First-principles data

## a free-standing (010) film of 5 cation layers cut from polar orthorhombic (Pmn21) HfO2, indexed on a 3.4 × 5.1 × 3.8 Å cell, bare
HSE06 on r²SCAN+rVV10 geometries results
remark: this method missed its lab check; the k-mesh can miss a band edge
bulk-referenced ionization potential on the side with the higher vacuum level: 9.21 eV
ionisation potential from the bulk valence band maximum at the lower-vacuum-level face: 8.50 eV